First-principles data

Q: What does DFT (PBEsol) give for a manganese atom occupying an iridium lattice site (Mn_Ir) in Cu3Au-type TaIr3 (1 out of 24)?
A: The lattice constant a is 3.877 Å, the mean distance from the doped site to its 12 nearest neighbours is 2.721 Å and the change in volume per atom is -0.477 %.

Q: What does HSEsol give for Tl2ReBr6 (C2/m) (remark: not the ground state)?
A: The electron effective mass is 0.75 m_e.